Calculated properties

AlGaS2Se (space group Cm, No. 8), neutral Al vacancy (V_Al), 30-atom supercell by r2SCAN+D3(BJ)-ATM (remark: doubtful) -> total spin magnetic moment of the cell 0.992 μB
tellurium(IV) iodide (space group P-1, No. 2), neutral I vacancy (V_I) (site 3 of 4), 30-atom supercell by B3LYP -> total spin magnetic moment of the cell 1 μB, largest local spin magnetic moment μ_spin 0.337 μB
delafossite CuGaO2 (space group R-3m), Ru substituting for Ga, 14.3% Ru by r2SCAN -> total spin magnetic moment of the cell 1 μB, largest local spin magnetic moment μ_spin 0.836 μB
ordered Cd0.875Zn0.125S (space group Imm2, No. 44), neutral Cd vacancy (V_Cd) (site 2 of 4), 32-atom supercell by r2SCAN (remark: doubtful: the moment doesn't fit the electron count, so bands are partly filled on this k-mesh) -> total spin magnetic moment of the cell 1.54 μB, largest local spin magnetic moment μ_spin 0.164 μB